Calculated properties

[GGA-PBEsol] Ta2Sr3O7 [I4/mmm], vanadium atom occupying a tantalum lattice site, on 1 of 4 sublattice sites: electronic density of states near the Fermi level (within about 0.4 eV) = 0.206 states/eV per atom, electron spin polarization in an energy window around E_F = 3.16 %, net spin magnetization integrated over the cell = 2.332 μB, maximum local spin moment = 1.602 μB
[r²SCAN] Al7Cu5Zr [C2], neutral copper vacancy (V_Cu) (next to 7 Al and 3 Cu), 26 atoms per supercell: electronic density of states near the Fermi level (within about 0.4 eV) = 0.254 states/eV per atom
[mTASK] CoIr7 [Fm-3m], aluminum atom occupying a cobalt lattice site (Al_Co), on 1 of 4 sublattice sites: electronic density of states near the Fermi level (within about 0.4 eV) = 0.720 states/eV per atom, electron spin polarization in an energy window around E_F = -8.62 %, net spin magnetization integrated over the cell = 10.32 μB, maximum local spin moment = 2.379 μB
[r2SCAN+D4] Al2GaN2As [P3m1], zinc atom occupying an aluminum lattice site (Zn_Al) (site 3 of 4), on 1 of 16 sublattice sites: electronic density of states near the Fermi level (within about 0.4 eV) = 0.070 states/eV per atom
[optB88-vdW] Sc4B7C [P6/mmm], distant dopant pair: electronic density of states near the Fermi level (within about 0.4 eV) = 0.286 states/eV per atom
[r²SCAN] Sn5Te7 [P-3m1], antimony atom occupying a tin lattice site (Sb_Sn) (site 2 of 3), on 1 of 15 sublattice sites: electronic density of states near the Fermi level (within about 0.4 eV) = 0.473 states/eV per atom
[r²SCAN] Sr2Zn6In [P-3m1]: electronic density of states near the Fermi level (within about 0.4 eV) = 0.413 states/eV per atom
[r²SCAN] Ta5CN4 [P-6m2], boron atom occupying a nitrogen lattice site (B_N) (site 2 of 2), on 1 of 16 sublattice sites: electronic density of states near the Fermi level (within about 0.4 eV) = 0.389 states/eV per atom
[HSE03] Zn2Au2Mg3 [Cmmm], neutral antisite gold on the zinc sublattice (Au_Zn), 28 atoms per supercell (remark: doubtful): electronic density of states near the Fermi level (within about 0.4 eV) = 0.240 states/eV per atom
[HSE] ordered Mg0.8Zn0.2Y [P4/mmm], calcium atom occupying an yttrium lattice site (Ca_Y) (site 2 of 3), 5% Ca doping: electronic density of states near the Fermi level (within about 0.4 eV) = 0.783 states/eV per atom
[r2SCAN+SOC] Cu2RhBa [R3m], neutral barium vacancy (V_Ba), 32 atoms per supercell (remark: doubtful: the average over energy may be far from the value at the Fermi level itself, and can even change the other way): electronic density of states near the Fermi level (within about 0.4 eV) = 0.518 states/eV per atom
[GFN1-xTB (tight binding)] GeSiC3 [Cm], neutral germanium vacancy (V_Ge) (site 1 of 2), 50 atoms per supercell: electronic density of states near the Fermi level (within about 0.4 eV) = 0.107 states/eV per atom
[rev-vdW-DF2] AuPdPt2Mg4 [R-3m]: electronic density of states near the Fermi level (within about 0.4 eV) = 0.332 states/eV per atom
[HSE] HgFeC4N4S4 [I-4], neutral H interstitial, 28-atom cell: electronic density of states near the Fermi level (within about 0.4 eV) = 0.001 states/eV per atom, net spin magnetization integrated over the cell = 9 μB, maximum local spin moment = 3.717 μB
[HSE06+D3(BJ)] TiSn3NbS10 [P3m1], neutral S vacancy (site 8 of 10), 45-atom cell: electronic density of states near the Fermi level (within about 0.4 eV) = 0.245 states/eV per atom
[HSE06+D3(BJ)] 1T-TiTe2 [P-3m1], Ge substituting for Ti, 1 in 9: electronic density of states near the Fermi level (within about 0.4 eV) = 0.301 states/eV per atom
[AM05] Zr6C3N [C2]: electronic density of states near the Fermi level (within about 0.4 eV) = 0.475 states/eV per atom
[OFR2] CoNi3Al4 [Pmmm]: electronic density of states near the Fermi level (within about 0.4 eV) = 0.507 states/eV per atom
[vdW-DF-cx] VK2FCl4 [P4/mmm], neutral fluorine vacancy (Vac_F), 32 atoms per supercell: electronic density of states near the Fermi level (within about 0.4 eV) = 0.373 states/eV per atom, electron spin polarization in an energy window around E_F = 100 %, net spin magnetization integrated over the cell = 9 μB, maximum local spin moment = 2.197 μB
[HSE] (11-20) NiAs-type AlP surface [P63/mmc], d_slab = 8.9 Å: electronic density of states near the Fermi level (within about 0.4 eV) = 0.147 states/eV per atom
[N12] GaNb6Ti [Amm2], silicon atom occupying a gallium lattice site (Si_Ga), on 1 of 4 sublattice sites: electronic density of states near the Fermi level (within about 0.4 eV) = 1.081 states/eV per atom
[HSE] Zn8NbZr2Hf [Cm], neutral antisite hafnium on the zinc sublattice (Hf_Zn) (site 3 of 4), 36 atoms per supercell: electronic density of states near the Fermi level (within about 0.4 eV) = 0.668 states/eV per atom
[mBEEF] CaRh3Ga2 [P6/mmm]: electronic density of states near the Fermi level (within about 0.4 eV) = 0.542 states/eV per atom
[r²SCAN] Mn2N [P-31m]: electronic density of states near the Fermi level (within about 0.4 eV) = 0.488 states/eV per atom, electron spin polarization in an energy window around E_F = -1.82 %, maximum local spin moment = 2.508 μB; vs measured: Mn2N (ξ-Fe2N type, Pbcn): ordered moment 1.4 μB (for Mn, 230 K, neutron diffraction)